DFT results

Compound	Case	Method	Remark	Result
CH2CNHCH* → CH2CNHC* + H* on Co(0001)	-	harmonic transition-state theory on rev-vdW-DF2	this method missed its lab check on barriers	log10 k_fwd (s⁻¹) at 200 °C 8.0; log10 k_fwd (s⁻¹) at 300 °C 8.9; log10 k_fwd (s⁻¹) at 400 °C 9.5; log10(k_rev/s⁻¹) at 300 °C, per site at unit coverages 8.1
Ge-doped t-ZrO2 (P42/nmc, 6.25% Ge on cation sites)	epitaxially strained to the (001) plane of the polar phase at -3% biaxial strain, in its own lowest-energy orientation, single Zr30Ge2O64 SQS	r²SCAN+rVV10	-	ECN(Ge) 4.0; average bond length of Ge 1.782 Å; ECN(Zr) 6.4; average bond length of Zr 2.128 Å; ECN(O) 3.0; average bond length of O 2.092 Å
amorphous InGaZnO4 of low density (5.53 g/cm³)	O atom (bonded to 1 In, 1 Ga and 1 Zn at 1.85 to 2.06 Å), defect-free, quenched sample 8	LAK on r²SCAN geometries	such values missed their lab check; a learned potential made the glass	¹⁷O C_Q 4.46 MHz
monoclinic-phase HfO2(001) capacitor with Ti3AlC(001) electrodes	model's 3 Hf atoms bonded to five O and one Al in the monoclinic HfO2(001) in a stack	PBEsol on r²SCAN geometries	atoms' shifts narrowly missed their lab check; one small model of the interface; the stack's own moments are left out; the shift's zero is unsure by a few tenths of an eV; the frozen core made Hf's shifts 21% too large in test molecules	mean ΔE_B(Hf 4f) (initial state, relative to mean E_B at 3–5.5 Å from the metal in monoclinic HfO2(001)) -0.23 eV; lowest initial-state Hf 4f XPS chemical shift, referenced to the average peak position in monoclinic HfO2(001) between 3 and 5.5 Å from the metal -0.30 eV; initial-state shift of the hafnium 4f binding energy (highest value, relative to the mean in monoclinic HfO2(001) at 3–5.5 Å from the metal) -0.18 eV